DFT results

crystal & symmetry & system & theory & volume per atom [Å³ per atom] \\
\hline
CuZrF6 & P-3 & - & SevenNet-l3i5 (machine-learned potential) & 16 \\
K6Na6BiP3 & Cm & - & PBEsol & 30 \\
YMoN3 & Ama2 & - & PBEsol & 14 \\
Ca2Ag7AuP4 & Pm & (001) in-plane biaxial strain of -1.2% & r2SCAN & 18 \\